First-principles data

Ni2Ge3O8 [#12] by Boltzmann equation in r²SCAN+U → κC/(κP + κC) at room temperature (r2SCAN+U phonon BTE) 2.00 %, mean relative phonon linewidth at room temperature (BTE, r2SCAN+U) 1.40 %
Ni2(SO4)3 [R-3] by Boltzmann equation in r²SCAN+U → κC/(κP + κC) at room temperature (r2SCAN+U phonon BTE) 18.13 %, average frequency-normalised phonon broadening at room temperature at the r2SCAN+U level 2.0 %
V3O7 [#15] by Boltzmann equation in r²SCAN+U → κC/(κP + κC) at room temperature (r2SCAN+U phonon BTE) 22.17 %, mean relative phonon linewidth at room temperature (BTE, r2SCAN+U) 2.67 %
Mg2Ni3O8 [#12] by Boltzmann equation in r²SCAN+U → κC/(κP + κC) at room temperature (r2SCAN+U phonon BTE) 1.38 %, ratio of maximum to minimum directional lattice thermal conductivity at room temperature from the Boltzmann transport equation with r2SCAN+U 1.92, lowest directional κL at room temperature (r2SCAN+U, phonon BTE) 15.69 W/(m·K), mean relative phonon linewidth at room temperature (BTE, r2SCAN+U) 0.77 %, κl,avg (300 K, phonon BTE, r2SCAN+U) 25.15 W/(m·K)
La7Mo7O30 [#148] by Boltzmann equation in r²SCAN+U → κC/(κP + κC) at room temperature (r2SCAN+U phonon BTE) 24.10 %, mean relative phonon linewidth at room temperature (BTE, r2SCAN+U) 2.60 %
Pt2TiO6 [#58] by Boltzmann equation in r²SCAN+U → κC/(κP + κC) at room temperature (r2SCAN+U phonon BTE) 2.12 %, ratio of maximum to minimum directional lattice thermal conductivity at room temperature from the Boltzmann transport equation with r2SCAN+U 3.05, lowest directional κL at room temperature (r2SCAN+U, phonon BTE) 13.38 W/(m·K), mean relative phonon linewidth at room temperature (BTE, r2SCAN+U) 1.57 %, κl,avg (300 K, phonon BTE, r2SCAN+U) 23.62 W/(m·K)
Mg3VO4 [#166] by Boltzmann equation in r²SCAN+U → κC/(κP + κC) at room temperature (r2SCAN+U phonon BTE) 1.17 %, mean relative phonon linewidth at room temperature (BTE, r2SCAN+U) 0.63 %
Zn2Mo3O8 [P63mc] by Boltzmann equation in r²SCAN+U → κC/(κP + κC) at room temperature (r2SCAN+U phonon BTE) 3.37 %, ratio of maximum to minimum directional lattice thermal conductivity at room temperature from the Boltzmann transport equation with r2SCAN+U 1.60, lowest directional κL at room temperature (r2SCAN+U, phonon BTE) 7.12 W/(m·K), average frequency-normalised phonon broadening at room temperature at the r2SCAN+U level 1.3 %, r2SCAN+U direction-averaged lattice thermal conductivity κL at room temperature 9.95 W/(m·K)
NiSn(BO3)2 [R-3] by Boltzmann equation in r²SCAN+U → κC/(κP + κC) at room temperature (r2SCAN+U phonon BTE) 1.26 %, mean relative phonon linewidth at room temperature (BTE, r2SCAN+U) 0.86 %
Cu2ZnO4 [I41/amd] by Boltzmann equation in r²SCAN+U → κC/(κP + κC) at room temperature (r2SCAN+U phonon BTE) 2.11 %, ratio of maximum to minimum directional lattice thermal conductivity at room temperature from the Boltzmann transport equation with r2SCAN+U 4.60, lowest directional κL at room temperature (r2SCAN+U, phonon BTE) 7.15 W/(m·K), mean relative phonon linewidth at room temperature (BTE, r2SCAN+U) 1.18 %, κl,avg (300 K, phonon BTE, r2SCAN+U) 24.32 W/(m·K)
MgVSiO4 [#62] by Boltzmann equation in r²SCAN+U → κC/(κP + κC) at room temperature (r2SCAN+U phonon BTE) 4.00 %, mean relative phonon linewidth at room temperature (BTE, r2SCAN+U) 1.00 %
alpha1-Cr2P2O7 [C2/c] by Boltzmann equation in r²SCAN+U → κC/(κP + κC) at room temperature (r2SCAN+U phonon BTE) 34.24 %, mean relative phonon linewidth at room temperature (BTE, r2SCAN+U) 3.30 %